Computed values

The reaction Ru(tmm)(CO)3 → Ru(tmm)(CO)2* + CO* (Ru(tmm)(CO)3 = tricarbonyl(trimethylenemethane)ruthenium) at a full inhibitor layer of p-toluidine (bound by toluidine → C7H8N* + ½ H2; 1.9 per nm²), less one molecule per cell, on bare ruthenium(0001) (1.57 nm² supercell) was studied in r2SCAN+rVV10 (remark: an unconfirmed saddle), where its shorter reacting Ru-C distance at the transition state equals 2.42 Å, its longer of the two Ru-C distances involved in the reaction at the transition state equals 3.45 Å and its reacting Ru–Ru distance in the transition state equals 2.83 Å. The reaction Ru(tmm)(CO)3 → Ru(tmm)(CO)2* + CO* (Ru(tmm)(CO)3 = tricarbonyl(trimethylenemethane)ruthenium) at a full inhibitor layer of 1,2-ethanedithiol (bound by ethanedithiol → C2H5S2* + ½ H2; 3.4 per nm²) on clean (100)-oriented TiN surface (1.78 nm² supercell) was studied in r2SCAN+rVV10 (remark: an unconfirmed saddle; the reference layer relaxed to a lower form), where its Ru–C distance between the reacting atoms in the transition state equals 2.73 Å and its C–Ti distance between the reacting atoms in the transition state equals 3.16 Å.